DFT results

Calculations on Ga$_2$Te$_5$ (gallium telluride) (I4/m) ([001]–[100] shear strain: +2.25%) with PET-OMat-S (machine-learned potential) yield an energy relative to the unstrained cell of 0.872 meV/atom and a shear stress of 0.368 GPa.

Calculations on the Ta-W-Mo compound Ta$_3$W$_2$Mo$_3$ (Imm2) (biaxial ε$_∥$ = +1%, (010) plane) with EAM (force field) yield an energy relative to the unstrained cell of 4.035 meV/atom and a mean in-plane stress, positive in tension of 3.840 GPa.

With r²SCAN, we obtain for an ultrathin sheet of CdSn$_5$O$_6$ (cadmium tin oxide) (strained +0.8% along both in-plane axes) an energy relative to the unstrained cell of 0.590 meV/atom and a mean in-plane stress, positive in tension of 0.484 N/m.

With r²SCAN, we obtain for CuNiO2 (I4122) (+2% biaxial strain in the (100) plane) (remark: doubtful) an energy relative to the unstrained cell of 5.434 meV/atom.

Calculations on W3Pt (Pm-3n) (-1% biaxial strain in the (001) plane) with PET-OMAD-S (machine-learned potential) yield an energy relative to the unstrained cell of 6.294 meV/atom and a mean in-plane stress, positive in tension of -6.626 GPa.

Calculations on D03 Fe$_3$Ge ((110) in-plane biaxial strain of +2%, no out-of-plane cell relaxation) with GGA-PBEsol (remark: doubtful) yield an energy relative to the unstrained cell of 13.61 meV/atom.

With r²SCAN+rVV10, we obtain for C$_{16}$H$_4$Cl$_4$N$_4$ (P-1) (biaxial ε$_∥$ = +0.5%, (001) plane) an energy relative to the unstrained cell of 0.018 meV/atom and a mean in-plane stress, positive in tension of 0.061 GPa.

Calculations on Ag$_2$FeSnS$_4$ (silver iron tin sulfide) (Fmm2) ((001) in-plane biaxial strain of +2%, no out-of-plane cell relaxation) with SevenNet-0 (machine-learned potential) yield an energy relative to the unstrained cell of 4.932 meV/atom and a mean in-plane stress, positive in tension of 1.661 GPa.

With GGA-PBEsol, we obtain for Hg2Cd4SeSTe4 (C222) (-0.5% biaxial strain in the (001) plane) an energy relative to the unstrained cell of 0.213 meV/atom and a mean in-plane stress, positive in tension of -0.190 GPa.

With rigid-ion Morse (force field), we obtain for hexagonal GeO$_2$ (-1% uniaxial strain parallel to [0001]) an energy relative to the unstrained cell of 0.190 meV/atom and a uniaxial stress, positive in tension of -0.374 GPa.

Calculations on Zr4NbCN4 (R3m) (+2.4% biaxial strain in the (0001) plane) with r²SCAN yield an energy relative to the unstrained cell of 21.01 meV/atom and a mean in-plane stress, positive in tension of 11.34 GPa.

Calculations on D019 MoCo$_3$ (biaxial ε$_∥$ = +1%, (0001) plane) with PET-OMat-S (machine-learned potential) yield an energy relative to the unstrained cell of 3.249 meV/atom and a mean in-plane stress, positive in tension of 4.525 GPa.